DFT results

C8 Hf2 Nb2 Ta1 Ti3 (space group P1, #1)
functional: MACE-MPA-0 (machine-learned potential)
formation enthalpy: -0.8 eV per atom

Au5 Bi1 Mg1 (space group P4/mmm, #123), neutral Au self-interstitial, simulation box of 28 atoms
functional: DFT (PBEsol)
electronic DOS in a window of about ±0.4 eV centered on the Fermi energy: 0.331 states/eV per atom